DFT results

As measured, Ti (P63/mmc) has a = 2.95, c = 4.683 Å (α, hcp) and a density of 4.51 g/cm³ (hex). hexagonal close-packed Ti was studied in PBEsol, where its unit-cell parameter a equals 2.902 angstrom, its c equals 4.591 angstrom, its crystal density equals 4.747 g/cm^3, its mean NN distance equals 2.842 angstrom and its shortest interatomic distance involving Ti equals 2.842 angstrom.

Pd2CuIn (space group P3m1, no. 156) was studied in PET-MAD-S 1.6 (machine-learned potential), where its V/N equals 16.2 Å3/atom.

Within PBE, AsMnO3 (space group I4mm, no. 107) (at the lattice parameters of SbMnO3) is found to have a magnetic moment per atom of 0.18 μB per atom.

Co2GaAl (space group P4/mmm) (-1% biaxial strain in the (110) plane) was studied in PBE, where its V/N equals 11.7 Å3/atom.

Within GW (G₀W₀@PBE), Ga3P2As (space group P3m1, no. 156) (+4.5% shear deformation between [11-20] and [0001]) is found to have a theoretical E_gap of 1.51 eV.

Within LDA, BaCaTi2O6 (space group P4/mmm, no. 123) (biaxial ε∥ = -2.4%, (110) plane) is found to have a V/N of 11.3 Å3/atom.

MnPd2Al (space group I4/mmm, no. 139) was studied in PET-OMat-S (machine-learned potential) (remark: not the ground state), where its V/N equals 14.7 Å3/atom.

Within PBE, TiNbRu2 (space group P4/mmm) is found to have a V/N of 15.4 Å3/atom.

Experimentally, Fe3Si (Fm-3m) has a Debye temperature of 437 K (calorimetric). Within PBE, D03 Fe3Si is found to have an elastic-constant Debye temperature TD of 537.8 K.

MgBiSbSe4 (space group C2/m, no. 12) (+2% uniaxial deformation along [100]) was studied in r²SCAN, where its theoretical E_gap equals 1.33 eV.

Within r²SCAN, TlSe-type KInS2 (space group I4/mcm) is found to have a ΔHf of -1.16 eV/atom.

When WS2 (P63/mmc) is measured, the band gap is 1.3 eV (approximate). WS2 (space group P63/mmc, no. 194) was studied in GFN1-xTB (tight binding), where its theoretical E_gap equals 1.85 eV.

Within PBEsol, AgH2N (space group I-4, no. 82) (at 2 gigapascals) is found to have a V/N of 9.8 Å3/atom.

CuFeRh2F12 (space group P-1, no. 2) was studied in r²SCAN, where its magnetic moment per atom equals 0.44 μB per atom.

Y3GaN4 (space group P3m1) (at 4 GPa) was studied in PBE, where its relative change in volume ΔV/V0 equals -4.017 %.

WTi3Si3Ge (space group Pm, no. 6) (biaxial ε∥ = +2.4%, (001) plane) was studied in PET-OMat-S (machine-learned potential), where its V/N equals 15.7 Å3/atom.

ordered Mg0.5Zn0.5Se (space group R-3m, no. 166) (at 1.5 gigapascals) was studied in PBE, where its V/N equals 19.7 Å3/atom.

Ti2CoCu (space group P4/mmm, no. 123) was studied in EAM (force field), where its V/N equals 14.4 Å3/atom.

Ga4N3As (space group Pmm2, no. 25) was studied in PBE, where its ΔHf equals -0.22 eV/atom.

Within PBE+rVV10L, RbTaF3 (space group Pm-3m) (on the lattice of RbVF3) (remark: doubtful: a missing or small moment may come from starting with too little spin, or none) is found to have an average DOS within approximately ±0.4 eV of the Fermi level of 0.829 states/eV per atom.

Within PBE, tetragonal PbTiO3 (space group P4mm, no. 99) is found to have a theoretical smallest direct gap of 2.274 eV.

Ni2PF (space group P3m1, no. 156) was studied in PBE, where its V/N equals 12.6 Å3/atom.

Within PBE, ScGa2Al5N8 (space group P-42m, no. 111) is found to have a crystal density of 3.930 g/cm^3, a mean NN distance of 1.929 angstrom, a unit-cell parameter a of 4.489 angstrom, a c of 9.044 angstrom and an average distance from the Sc site to its 4 nearest neighbors of 2.072 angstrom.

In the lab, NaF (Fm-3m) shows a band gap of 11.5 eV. B1 NaF was studied in HSE06@PBE, where its theoretical E_gap equals 8.74 eV.